{"compound": "monoclinic Ta₂W₂C₃Si(010) surface", "space_group": "No. 12", "system": "7.7 Å thick layer", "method": "HSE", "calculated E_gap [eV]": 0.00}